Calculated properties

According to r2SCAN on r2SCAN+rVV10 geometries, an O atom (bonded to C, and to 2 Mo of the surface) of intact adsorbed butanal on bare Mo(110) (coverage 0.89 per nm²) has a Bader atomic charge q(O) in the electronic ground state of -1.13 e, a net Bader charge of the core-ionized oxygen atom, core-hole charge included of -0.74 e and an increase in the adsorbate's Bader electron population with the core hole (an overestimate of the charge transfer) of 0.65.
According to r2SCAN+rVV10, the reaction H2(g) + Cl* → H* + HCl(g) (exchange with a surface group; the two bonds swap partners) at a surface Si atom on Cl-passivated Si(110) (A = 1.25 nm² per surface cell) (remark: includes the strain of a crowded layer) has a transition-state interatomic distance of the H–Si bond made in the reaction of 1.66 Å, a transition-state interatomic distance of the H–Cl bond made in the reaction of 1.72 Å, a TS bond length of the H–H bond that is cleaved of 0.89 Å, a transition-state interatomic distance of the Si–Cl bond broken in the reaction of 2.43 Å and a lower limit of the transition-state imaginary frequency of 621 cm-1.
According to transition-state theory on HSE06-D3(BJ)//r2SCAN+rVV10, the etch step (*Ge)3GeH + H2(g) → (*Ge)2GeH2 + *GeH (H2 breaking the Ge-Ge back bond) on hydrogen-terminated germanium (111) with one Ge-H bond per top-layer atom (simulation cell of 1.25 nm²) (remark: r2SCAN+rVV10 missed its lab check on barriers) has a log10 of the elementary-step rate per free surface site in s⁻¹ from the gas at p = 1 Torr and T = 25 °C of -41.7, a log10 of the elementary-step rate per free surface site in s⁻¹ from the gas at p = 1 Torr and T = 250 °C of -21.8 and a log10 of the elementary-step rate per free surface site in s⁻¹ from the gas at p = 1 Torr and T = 600 °C of -11.2.
According to transition-state theory on r2SCAN+rVV10, the reaction Ge2H6 → Ge2H5* + H* (with the H going to the surface's O, opening one of the surface's Si-O bonds) on dried amorphous SiO2, with strained, exposed Si and 1.4 free OH per nm² (1.45 nm² cell, gas at 10 Pa) (remark: this method missed its lab check on sticking probabilities; one patch of a glass that a learned potential made; the slab has a lower form) has a log10(net TOF / s⁻¹) at 150 °C, without competing reactions of -9.1, a log10(net TOF / s⁻¹) at 250 °C, without competing reactions of -7.2, a log10(net TOF / s⁻¹) at 350 °C, without competing reactions of -5.9 and a log10(net TOF / s⁻¹) at 450 °C, without competing reactions of -5.0.
According to TASK, defect complex V_O + 2 F near the heterointerface of an amorphous SiO2 film on amorphous InGaZnO4 (5.6 Å into the a-SiO2 from interface 1) (remark: one site in one model; the same calculation in HSE06 missed its lab check) has an Et − Ev (+1/0), a-InGaZnO4 of 0.52 eV.
At the rev-vdW-DF2//r2SCAN+rVV10 level, the reaction MoO2Br2 → MoO2Br* + Br* on a-HfO2 (6.7 OH/nm²) (A = 1.19 nm² per cell) (remark: r2SCAN+rVV10 missed its lab check on barriers; a lower path may exist; one patch of a glass that a learned potential made; other bonds change too; the saddle may be that of another motion) shows an Ea from the adsorbed state of 0.52 eV and an ETS relative to the separated reactants of -1.04 eV.
At the BEEF-vdW on rev-vdW-DF2 geometries level, an ordered monolayer of the phosphonic acid C10H6F17O3P (R-PO(OH)2 → RPO3H* + ½ H2, R = 1H,1H,2H,2H-perfluorodecyl) on bare TiN(100) (2.8 molecules per nm², 1 per cell) (remark: this kind of calculation missed its lab check; such changes were mostly too negative) shows a coating-induced work function change of 1.12 eV.
According to r2SCAN+rVV10, t-phase Hf0.5Zr0.5O2 (space group P42/nmc) with 3.12 cation% Ce (cell and ions relaxed to zero stress, single Zr16Hf15CeO64 SQS cell) has a volume per cation of 33.49 Å³.
At the r2SCAN+rVV10 level, the reaction N-H* + MoCl5 → N-MoCl4* + HCl at a full inhibitor layer of CF3C2H4SH (bound by CF3C2H4SH + NH2* → C3H4SF3* + NH3; 3.4 per nm²) on amorphous Si3N4 with 4.3 NH2 and 4.3 NH per nm² (1.16 nm² cell) (remark: not checked against measurements; from a constrained structure, not a true saddle; its edge-sharing tetrahedra may be unusually reactive; one patch of a glass that a learned potential made; the slab has a lower form) shows an ETS relative to the separated reactants of 0.68 eV, an Ea from the adsorbed state of 1.35 eV and a transition-state energy difference between the inhibited and uninhibited surfaces (inhibited − uninhibited, each at its best site) of 1.68 eV.
According to r2SCAN+rVV10, w-GaN:Sc with Sc at 8.33% of cation sites ((0001) film, equibiaxial strain +3%, one SQS realization, cell contents Ga44Sc4N48) has a mean Bader charge on Ga atoms of 1.65 e, a mean Bader charge on Sc atoms of 1.92 e and a mean Bader charge on N atoms of -1.67 e.
According to scalar-relativistic CCSD(T), an isolated pair of neutral Mn and Cs atoms (lowest electronic state found, relative to the separate atoms) (remark: not checked against measurements; less sure, as one determinant describes the pair poorly) has a potential energy of interaction with the atoms 1.6 Å apart of 16.06 eV, a potential energy of interaction with the atoms 1.8 Å apart of 8.329 eV, a potential energy of interaction with the atoms 2 Å apart of 4.755 eV, a potential energy of interaction with the atoms 2.2 Å apart of 3.028 eV, a potential energy of interaction with the atoms 2.4 Å apart of 2.107 eV and a potential energy of interaction with the atoms 2.6 Å apart of 1.524 eV.
According to ωB97X-D3(BJ), the transition state of the gas-phase reaction Si(CH3)2(N(CH3)2)2 + Si(OCH3)(OSiH3)3 → Si(CH3)2(OCH3)(N(CH3)2) + Si(OSiH3)3(N(CH3)2) (singlet path; second reactant: a molecular model of a methoxy group; surface modeled: silica) has a r(Si–N) for the bond being formed of 1.84 Å and a Mayer's bond order for the nascent silicon-nitrogen bond of 0.81.
At the DD-PBE0 level, Cl interstitial defect in a low-density amorphous InGaZnO4 network (5.24 g cm⁻³) (at a site where it rests at charge -1 as a chloride ion, with Cl bonded to In at 2.43 Å, Fermi level at the conduction band minimum, against ½Cl2) (remark: a learned potential made the glass; not checked against measurements; one site in one model) shows a ΔEf (charge -1) of -1.49 eV.
According to RPBE on rescaled r2SCAN geometries, a free-standing 1.36 nm thick (110) film of Ir [Fm-3m] (10 atomic layers, 300 K, current along [001]) (remark: not checked against measurements) has a Sharvin conductance per unit width with EF shifted by -0.2 eV of 18.9 G₀/nm, a Sharvin conductance per unit width with EF shifted by -0.1 eV of 19.7 G₀/nm, a Sharvin conductance per unit width with EF shifted by +0.1 eV of 20.5 G₀/nm and a Sharvin conductance per unit width with EF shifted by +0.2 eV of 21.9 G₀/nm.
At the transition-state theory on HSE06-D3(BJ)//r2SCAN+rVV10 (no better than guessing on published processes) level, the initial uptake of bis(ethylcyclopentadienyl)ruthenium after the inhibitor aniline (100 Pa; a layer with a one-molecule gap in each cell wherever it stays) on (100) face of Cu2O with 5.6 bridging OH groups per square nanometer, as a model of natively oxidized copper, against methylated amorphous SiO2 with 2.8 Si-CH3 and 1.4 OH groups per square nanometer, as a model of SiOCH (precursor pressure at the surface 10 Pa) (remark: r2SCAN+rVV10 missed its lab check on sticking probabilities; first steps on ideal surfaces, not a film's selectivity; one patch of a glass that a learned potential made; the limits are for a further step that takes 1 s or no time; the slab may have a lower form; this approach missed its lab check on selectivity; uptake on SiOCH is rough; uptake on oxidised Cu is rough) shows a lower limit of log10 of the uptake rate on oxidised Cu over that on SiOCH at 150 °C of 0.9 and an upper limit of log10 of the uptake rate on oxidised Cu over that on SiOCH at 150 °C of 4.2.
At the r²SCAN level, an N vacancy in the near-interface region of SiO2 on polar-face GaN (GaN (000-1) N-face against SiO2, interface 2, 5.9 Å into GaN, site bonded to 4 Ga) (remark: one site in one model; one charge is only metastable; not converged with the cell's size; an unsure charge correction; the same calculation in HSE06 missed its lab check) shows a thermodynamic charge transition level ε(+3/+2) referenced to the GaN valence band maximum of -0.01 eV and a thermodynamic charge transition level ε(+3/+1) referenced to the GaN valence band maximum of -0.06 eV.
According to HSE06 ΔSCF on r2SCAN geometries, an O atom (of a hydroxyl; neighbours Ga at 1.95 Å (which has 3 O), In at 2.15 Å (6 O); H at 0.988 Å; 0.99 Å from the defect) at interstitial H (charge -1; as a hydroxyl; nearest metals Ga at 2.4 Å, In at 2.7 Å, In at 2.8 Å, Ga at 3.1 Å and Zn at 3.4 Å) in a-In–Ga–Zn–O with cation ratio In:Ga:Zn = 1:3:2 (remark: a learned potential made the glass; metals trap two of the electrons, and in HSE06 such forms are almost never as stable as charge +1; without the cell's charged background, about 0.2 eV higher per unit of positive charge) has an O 1s core-level shift (CLS) from the mean O binding energy in the pristine film of 0.68 eV.
At the rev-vdW-DF2 level, an ordered monolayer of the amine C8H19N (R-NH2 → RNH2*, R = octyl) on bare Cu2O(111) (4.84 molecules per nm², 3 per cell) (remark: this kind of calculation missed its lab check; such tilts were far too large; a non-stoichiometric surface may be more stable; not every molecule is bonded to the surface; includes a rearrangement of the surface) shows an average angle between the molecular tails and the surface normal of 31 deg.
At the ωB97M-V//ωB97X-D3(BJ) level, the gas-phase dissociative electron attachment e⁻ + GaCl3(C2H4) → GaCl2(C2H4) + Cl⁻ (remark: not checked against measurements) shows a thermodynamic threshold energy at 0 K of 0.57 eV.
At the harmonic transition-state theory on rev-vdW-DF2 level, the surface reaction Ta(NH)F3(ads) + H(ads) → Ta(NH)F2(ads) + HF(ads) on N-terminated ε-TaN(10-11) (remark: this method missed its lab check on barriers; only an estimate, as no saddle converged; a reactant or product has no intact minimum) shows a 200 °C forward rate constant per site at unit coverages, log10(k/s⁻¹) of -15.6, a 300 °C forward rate constant per site at unit coverages, log10(k/s⁻¹) of -10.4 and a 400 °C forward rate constant per site at unit coverages, log10(k/s⁻¹) of -6.8.
At the r2SCAN+rVV10 level, single W atom on bicrystalline freestanding monolayer h-BN, 21.8° tilt boundary, 5-7 ring structure with N-N bonds (adsorption site on approach from below) shows a Bader effective charge of W, positive for electron loss of 0.14 e, a Hirshfeld spin moment of W of 5.48 μB, a net spin moment of 6 μB and a nearest-neighbor W–B distance of 2.59 Å.
At the ωB97M-V/SMD//B3LYP-D4 level, the first transition state in the aqueous cleavage of the Si-O bond of Si(OSiH3)(OH)2-OSiH3 (a cluster model of SiO2) by two HF (3 further explicit waters, etchant at 1 mol/L, its parts already together, associative path; at this point: Si-F forms and H transfer) shows a Si(central)–O(leaving) Wiberg index of 0.61, a net atomic charge of the silicon centre from intrinsic atomic orbitals of 1.90 e, an IAO atomic charge on the departing O atom of -1.01 e and a Wiberg bond order of the Si–F bond being formed of 0.24.
According to RPBE, O diffusion along the coincidence interface of Cu(111) with bcc Ta(110) (near-coincidence match 14:10, rotated through 10.2°, Ta layer strained in plane by 3.1% and -2.7%) (remark: the same calculation in r2SCAN missed its lab check; an idealized interface) has a Q along [-101] (formation + migration) of 1.53 eV, a Q along [1-21] (formation + migration) of 1.53 eV, an activation energy difference relative to bulk diffusion, along the easiest direction of 1.06 eV and a Qgb,min − Q_bulk + E_seg of -2.94 eV.
At the transition-state theory on r2SCAN+rVV10 level, the reaction Hf(MeCp)2Me(OMe) → C14H19HfO* + H* (by C-H scission; Hf(MeCp)2Me(OMe) = methoxo(methyl)bis(methylcyclopentadienyl)hafnium) at a full inhibitor layer of acetic acid (bound by AcOH → C2H3O2* + ½ H2; 7.4 per nm²), less one molecule per cell, on bare W(110) (1.48 nm² cell, gas at 10 Pa) (remark: not checked against measurements; an unconfirmed saddle; with estimated vibrations) shows an Arrhenius activation energy of the reaction from the adsorbed state at 250 °C of 2.14 eV, a log10 of the prefactor of the reaction from the adsorbed state in s⁻¹ at 250 °C of 10.7, a log10 of the rate constant from the adsorbed state in s⁻¹ at 250 °C of -10.0 and a lg of the reactive collision probability at the surface at 250 °C of -24.6.